According to rVV10, neutral antisite gallium on the indium sublattice (GaIn) in a sheet of ordered In0.25Ga0.75Se0.75S0.25 (32-atom cell) has an EA of 4.28 eV. According to MACE-MPA-0 (machine-learned potential), ordered HfVSi0.25Ge0.75 (space group No. 38) has a mean atomic volume of 16.5 Å3/atom. According to r²SCAN, a (001) slab of Co6Cu (space group No. 12) (14.7 Å film) has a γ_surf of 2.71 J/m^2. At the PET-OMat-S (machine-learned potential) level, substitutional tantalum on the nickel site (TaNi) in NiSi2 (nickel disilicide) (space group No. 225) (1 in 8) shows a substitution energy of 2.51 eV.